compound & space group & case & functional & calculated band gap [eV] & experiment \\
\hline
CuCd2GaTe4 & I-4 & - & DD-r²SCANH with spin-orbit coupling & 1.14 & - \\
triclinic Pd$_4$Te$_3$Br$_4$ & P$\bar{1}$, #2 & - & HSE06+D3 & 1.35 & - \\
CsAsF6 & R-3 & - & HSE06 & 8.41 & - \\
tetragonal Ga$_3$Os & P4$_2$/mnm, #136 & - & r²SCAN & 0.88 & - \\
hexagonal AlV$_2$Se & P6$_3$/mmc, #194 & spin-restricted & r²SCAN & 0.00 & - \\
tetragonal Be$_2$BaN$_2$ & I4/mcm, #140 & - & HSE06 & 2.32 & - \\
monoclinic Tl$_2$Te$_3$ & C2/c, #15 & - & HSE06 & 0.91 & band gap 0.7 eV \\
cubic Pa$_2$Pb$_2$O$_7$ & Fd$\bar{3}$m, #227 & - & DD-RSH-CAM with spin-orbit coupling & 3.51 & - \\
tetragonal ZrOTe & P4/nmm, #129 & - & HSE06 & 1.36 & - \\
MgHgZn2S4 & I-42m & - & G0W0 with spin-orbit coupling & 3.04 & - \\
trigonal MoSc$_2$O$_6$ & P321, #150 & - & HSE06 & 3.66 & - \\
triclinic Sn$_{15}$CH$_{64}$ & P1, #1 & - & HSE06 & 6.16 & - \\